Calculated properties

Within DFT (r2SCAN), a near-interface carbon interstitial in SiO₂/4H-SiC(11-20) (0.9 Å into the amorphous SiO2 from interface 1, bonded to 1 C + 2 Si at charge +2, bonded to 1 C + 2 Si at charge -2) (remark: one site in one model; shallow levels aren't counted; includes a wider rearrangement of the stack; the defect moves or rebonds away from this site) is found to have a thermodynamically stable charge state with E_F at the 4H-SiC valence band maximum of 1 e and a most stable charge state when E_F lies at the CBM of 4H-SiC of -2 e.

Within DD-r²SCAN, germanium diffusing interstitially in 3C-SiC (path: the lowest for long-range travel, charge 0) (remark: not checked against measurements) is found to have a barrier height for migration of 2.11 eV.

Within DFT (PBEsol), diffusive transport of aluminum in the bulk of copper (remark: the same calculation in r2SCAN missed its lab check) is found to have a total activation energy for diffusion of 1.98 eV.

Bromine incorporated on the germanium sublattice in zinc-blende Ge₀.₅Si₀.₅ (F-43m) was studied in DD-RSH-CAM (remark: a lower state may be missing; a charge may not be stable), where its donor level (+/0) above E_v equals 0.69 eV and its donor level (+/0) below E_c equals 0.31 eV.

an N dangling bond (backed by two Si) near the interface of nitrided SiO2 on Si0.75Ge0.25(110) strained to Si (0.3 Å into the amorphous SiO2 from interface 2, total charge 0, reaction: N• + H2 → N-H + H) was studied in HSE06 + transition-state theory with a kT/h prefactor (remark: one path at one site in one model; the released atom ends up bonded, not free; not checked against measurements), where its log10(k_rev/s⁻¹) with zero-point energy correction at 125 °C equals -4.5 and its log10(k_rev/s⁻¹) with zero-point energy correction at 400 °C equals 2.9.

CHCO(a) → CH(a) + CO(a) on the molybdenum (111) surface was studied in RPBE//rev-vdW-DF2 (remark: not checked against measurements), where its energy of reaction with all species adsorbed separately equals 0.20 eV.

Within RPBE on rescaled r²SCAN geometries, a freestanding [100]-oriented nanowire, 0.98 nm in diameter, of P1 Ta1 (I4₁md) (16 atoms per repeat, as Ta8P8, 300 K, current along the wire) (remark: not checked against measurements) is found to have a conductance in the ballistic limit of 1.96 G₀, a ballistic conductance per unit cross-sectional area of 0.197 ×10¹⁵ S/m², a ballistic conductance per unit area normalised by its bulk value of 3.91, a conductivity normalised by its bulk value at the same constant τ of 1.29 and a relative contribution of the majority spin channel to the total ballistic conductance of 72 %.

gaseous ZnH(NMe2) was studied in PBE0-D3(BJ), where its R(Zn-H), central atom-ligand equals 1.502 Å, its R(Zn-N), central atom-ligand equals 1.802 Å, its q_IAO of the central Zn equals 1.17 e and its QTAIM charge on the central Zn equals 0.87 e.

Within DFT (r2SCAN), an unsupported (001) film with a thickness of 0.35 nm, made of Ni2 Si1 (Pnma) (6 atomic layers, both faces Ni-terminated and cut 0.64 Å above the next Si layer, 300 K, current along [100]) (remark: not checked against measurements) is found to have a ballistic conductance per unit width at E − E_F = -0.2 eV of 3.33 G₀/nm, a ballistic conductance per unit width at E − E_F = -0.1 eV of 3.58 G₀/nm, a ballistic conductance per unit width at E − E_F = +0.1 eV of 2.55 G₀/nm and a ballistic conductance per unit width at E − E_F = +0.2 eV of 2.23 G₀/nm.

Within DFT (r2SCAN), an In atom (bonded to 6 O; 2.73 Å from the defect) at interstitial H (charge -1; as a hydroxyl; nearest metals Ga at 2.5 Å, Zn at 2.7 Å, In at 2.7 Å, Zn at 3.1 Å and In at 3.2 Å) in amorphous multicomponent oxide with In, Ga and Zn cations in a mole ratio of 4:1:1 (remark: such values missed their lab check, which had only other elements; a learned potential made the glass; it may ionize in a larger cell; metals trap two of the electrons, and in HSE06 such forms are almost never as stable as charge +1) is found to have a ¹¹⁵In NMR quadrupolar coupling parameter C_Q of -267 MHz and an EFG tensor asymmetry of 0.45.

Within r²SCAN-D4//ωB97X-D3(BJ), the exit-channel complex of the gas-phase RuF₅ + SiH₂Cl₂ → RuClF₄ + SiH₂ClF ligand exchange (quartet) (remark: not checked against measurements) is found to have a H_rel (298 K, separated reactants as zero) of -141.8 kJ/mol.

Within RPBE on r²SCAN+rVV10 geometries, one Rh adatom on free-standing monolayer 1H-MoS₂ with three vacant S columns around one ring (remark: the same calculation in r2SCAN+rVV10 missed its lab check) is found to have an adsorption energy at the most stable site, relative to the isolated atom (positive = bound) of 4.92 eV, a saddle-point energy for passing through, measured from the free-atom limit of -3.63 eV, an energy relative to an adatom on the pristine sheet at its deepest site of -2.57 eV and a transition-state energy for passing through the sheet, relative to an adatom on the pristine sheet of -1.28 eV.

the gas-phase reaction Cu(MeCp)2 → Cu(MeCp) + MeCp was studied in a collision-limit estimate on ωB97M(2)//PBE0-D3(BJ) (remark: not checked against measurements), where its log10(k∞,max/s⁻¹) at 200 °C equals -5.1, its log10(k∞,max/s⁻¹) at 300 °C equals -0.8 and its log10(k∞,max/s⁻¹) at 400 °C equals 2.2.

Within ωB97X-D3(BJ), the exchange reaction Rh(CH₂CHCH₂)₃(g) + Al(CH₃)₃(g) → Rh(CH₂CHCH₂)₂(CH₃)(g) + Al(CH₂CHCH₂)(CH₃)₂(g) is found to have a Δ_rS(298 K, 1 bar) of 18.0 J/(mol K) and a zero-point energy correction to the reaction enthalpy of -0.6 kJ/mol.

Within B3LYP-D4/C-PCM, the fourth intermediate in the aqueous cleavage of the Si-O bond of Si(OSi(OH)3)F2-OSi(OH)3 (a cluster model of SiO2) by F⁻ (3 further explicit waters, etchant at 1 mol/L, associative path; at this point: adduct) is found to have a Si–O(leaving group) distance of 1.741 Å.

Within DFT (PBEsol), Be/W co-substituted anatase TiO₂ with 1 Be and 1 W on the Ti sublattice per 8 f.u. (lowest arrangement found, stress-free, space group P1, the ideal anatase cell's axes a ≤ b) (remark: not checked against measurements) is found to have a length of lattice vector a of 3.764 Å, a b-axis lattice constant of 3.785 Å, a unit cell parameter c of 9.565 Å, a volume per f.u. of 34.07 Å^3 and a largest departure of a unit-cell angle from 90° of 0.4 °.